crystal, space group, case, method, remark, lowest Γ-point phonon frequency excluding acoustic modes (imaginary reported as negative) [1/cm]
β-InSe, "P6₃/mmc, #194", "(0001) biaxial strain, ε = +0.8%", MACE-MPA-0+D3(BJ) (machine-learned potential), -, 16.71
trigonal Ba₂OTe, "P3m1, #156", at 4.5 GPa, PBE, -, -27.53
tetragonal CdHgS₂, "P-4m2, #115", -, BLYP, -, 36.46
Mn2Au, I4/mmm, -, MACE-MPA-0 (machine-learned potential), not the ground state, 84.44
cubic Mg₂Sn, -, -, optB88-vdW, -, 178.4
cubic AgCu₂Al, "F-43m, #216", -, PET-OMat-S (machine-learned potential), -, 130.1
orthorhombic ZrCdH₃, "Cmcm, #63", -, SevenNet-l3i5 (machine-learned potential), -, 20.22
orthorhombic CdHg₂Zn₂Te₅, "Imm2, #44", +2.25% uniaxial deformation along [100], r2SCAN, -, 15.95
AlGaSe2Te, R3m, -, PBE+D3(BJ), -, -56.87
orthorhombic HfNbVMoO₈, "Pmmm, #47", -, PET-OMat-S (machine-learned potential), -, -478.0
SrHgPCl, Pmm2, -, MACE-MPA-0 (machine-learned potential), -, 38.48
orthorhombic KLaTi₂O₆, "Amm2, #38", "(001) biaxial strain, ε = +1%", PET-OMAD-S (machine-learned potential), -, -107.5
monoclinic Bi₃Sb₃Se₄Te₅, "Cm, #8", -, PET-OMat-S+D3(BJ) (machine-learned potential), -, 40.55
β-quartz SiO₂, -, "(0001) biaxial strain, ε = +1%", PBEsol, -, -47.55
CoAgAl2, P4/mmm, -, rVV10, -, 82.56
Al2NP, P3m1, -, MACE-MPA-0 (machine-learned potential), -, 161.7
orthorhombic B₅N₂As₃, "Imm2, #44", -, PET-MAD-S 1.6 (machine-learned potential), -, 146.6
hexagonal PbZrTe₃, "P6₃/mmc, #194", -, PET-OMat-S (machine-learned potential), -, -82.27
trigonal NbSi₄C₅, "P3m1, #156", -, PET-OMAD-S (machine-learned potential), -, 66.92
rhombohedral TiAlO₃, "R3c, #161", -, MACE-MPA-0 (machine-learned potential), -, 207.5
tetragonal LiAu₆Cd, "P4/mmm, #123", -, SevenNet-0 (machine-learned potential), -, 32.80
trigonal Mg₂TiO₄, "P-3m1, #164", cell parameters taken from Mg₂SiO₄, rigid-ion Morse (force field), -, 38.24
hexagonal TiS, "P6₃/mmc, #194", "(0001) biaxial strain, ε = +0.75%", PBE, -, 238.2
rhombohedral Mg₂TiSiO₆, "R3, #146", +3% uniaxial deformation along [0001], PBE, -, 210.3